Simulation summary

crystal; symmetry; functional; calculated band gap [eV]
Br₁₈Cs₆Mg₅Ru; #162; DFT-HSE06; 3.42